Within DFT-PBEsol, As_Al (site 2 of 2) in D022 tantalum trialuminide (1-in-27 replacement) is found to have a density of states within about 0.4 eV of the Fermi level of 0.268 states/eV per atom.
RbTlIn2I4 (space group P2/m) was studied in DFT (LDA), where its computed band gap equals 1.6 eV.